DFT results

compound & case & theory & remark & result \\
\hline
amorphous HfAl2O5 & reaction Al-O + H2 → Al-H + H-O of one molecule with one Al-O bond, at one 1.73 Å bond picked for a low product, with the attacked Al bonded to 4 O, and the leaving O to 3 Al at angles of 116° and 125° to the bond, with the molecule beside it, before it reacts & r2SCAN+rVV10 & a learned potential made the glass & net Bader charge of the aluminum atom under attack 2.48 e; Bader charge of the leaving oxygen -1.66 e; Bader charge of the molecule's attacking hydrogen -0.07 e; QTAIM charge of the transferred H atom 0.04 e \\
glassy LaAlO₃ & reaction Al-O + NH3 → Al-NH2 + H-O of one molecule with one Al-O bond, at one 1.78 Å bond picked for a low transition state and for a low product, with the attacked Al bonded to 4 O, and the leaving O to 3 Al and 1 La at angles of 91°, 92° and 175° to the bond, in the product & r2SCAN+rVV10 & a learned potential made the glass; other bonds change too & net Bader charge of the aluminum atom under attack 2.47 e; Bader charge of the leaving oxygen -1.54 e; Bader charge of the nitrogen from the molecule -1.66 e; QTAIM charge of the transferred H atom 0.64 e \\